With DD-PBE0 on HSE06 geometries, we obtain for a Se_Si-Pt_Si pair in Si (charge 0, spin 1, about C3v symmetry, nucleus: Si with 4 Si at 2.36 Å, 7.7 Å from the atom with the most spin, mean of 6 alike) (remark: the ground state is unsure; sensitive to the k-mesh) a net spin on the atom (in its Voronoi cell) of 0.014 electrons.
With r²SCAN+rVV10 on rev-vdW-DF2 geometries, we obtain for an ordered monolayer of the thiol C18H38S (R-SH → RS* + ½ H2, R = octadecyl) on unmodified aluminum (111) (remark: this kind of calculation missed its lab check) a packing density with the lowest energy per molecule (out of 3.63, 4.15 and 4.84) of 3.63 molecules/nm².